Calculated properties

Si: silicon with 1 B and 1 H added, and 3 Si removed, structure 1498f8 by r²SCAN => energy difference ΔE with respect to the starting configuration -1.91 eV